DFT results

| Compound | Symmetry | Case | Functional | Remark | Result |
|---|---|---|---|---|---|
| Y on Pd's site in free-standing monolayer PdSe2 (pentagonal) | - | - | HSE06 | such sites, shapes and spins missed their lab check | total magnetic moment (spin only) in charge state +1 0.0 Bohr magnetons; distance from Y to the nearest Se atom, charge state q = +1 2.76 Å; Y Bader charge, charge state +1 1.94 e; total magnetic moment (spin only) in charge state 0 1 Bohr magnetons; distance from Y to the nearest Se atom, charge state q = 0 2.70 Å; Y Bader charge, charge state 0 1.94 e |
| Si-H bond oxidation by H$_{2}$O$_{2}$ in aqueous solution (Si cluster model SiH(SiH$_{3}$)$_{2}$-H) | - | 1 M etchant, +3 explicit H2O, multi-step oxidation | PBE0-D3(BJ)/SMD//B3LYP-D4 | this method missed its lab check | Gibbs free energy of activation ΔG‡ at 25 °C for the greatest climb from the reactants or any previously reached minimum 132.1 kJ/mol; log10 of the reaction rate per bond in 1/s from the Eyring equation at 25 °C with 1 M etchant -10.3 |
| a-InGaZnO$_{4}$ | - | O atom (bonded to 2 In, 1 Ga and 1 Zn; 3.16 Å from the defect) at interstitial H (charge -1; as H on metal; nearest metals Zn at 1.7 Å, In at 2.1 Å, Zn at 2.9 Å, Ga at 3.0 Å and In at 3.2 Å) | HSE06 on r²SCAN geometries | such values missed their lab check; a learned potential made the glass; usually not the lowest form at this charge; includes a lasting rearrangement of the glass | ¹⁷O C_Q 3.65 MHz |
| bare W(110) | - | surface W atom (bonded to 10 W, and to S of the adsorbate; 0.1 Å above the adsorbate-free surface's top heavy atom; one of 2 alike) beside intact adsorbed EtSH, coverage 0.88 per nm² | RPBE ΔSCF on r²SCAN+rVV10 geometries | its lab check passed, but had no case like this; at best metastable, as a reacted form is lower | W 4f7/2 BE (vs. E$_{F}$, one-point calibration to experiment) 31.20 eV; ΔE$_{B}$(W 4f7/2) relative to the substrate line -0.19 eV |
| α-quartz SiO2(0001) with 9.7 F per nm² | - | etch step (*O)SiF3 + HCl(g) → *OH + SiClF3(g) (HCl breaking the last Si-O back bond; once the site has reacted with 1 HF), 1.44 nm² cell | HSE06-D3(BJ)//r²SCAN+rVV10 | r2SCAN+rVV10 missed its lab check on barriers; a higher saddle may lie on the way | E(TS) − E(adsorbed reactants) 1.69 eV; E$_{TS}$ (relative to separated reactants) 1.48 eV; energy barrier for the back reaction from the adsorbed product complex 1.53 eV; overall energy barrier (largest increase from any state to a subsequent one, including desorption) 1.69 eV |
| gas-phase dissociation BCl2(OEt)⁺ → BCl(OEt) + Cl⁺ | - | - | ωB97M-V//ωB97X-D3(BJ) | not checked against measurements | energy change on dissociation at 0 K 7.61 eV |
| MgZn2-type KPb$_{2}$ | - | after r2SCAN structural relaxation | LAK + Boltzmann transport with a constant mean free path | not checked against measurements | transverse orbital magnetoresistance Δρ/ρ at Bλ = 100 T nm (averaged over three axes) 2.4 %; transverse orbital magnetoresistance Δρ/ρ at Bλ = 1000 T nm (averaged over three axes) 58 %; longitudinal Lorentz-force magnetoresistance Δρ/ρ$_{0}$ (three-axis mean, B × mean free path = 100 T nm) 0.72 %; longitudinal Lorentz-force magnetoresistance Δρ/ρ$_{0}$ (three-axis mean, B × mean free path = 1000 T nm) 14 % |
| zirconium oxide (ZrO$_{2}$) | No. 137 | Mn-on-Zr substitution | HSE06 | less sure for a partly filled d or f shell; a charge may not be stable; the host's gap may be too narrow; this method missed its lab check | (3+/2+) CTL above the VBM 0.15 eV; (3+/2+) CTL below the CBM 5.59 eV |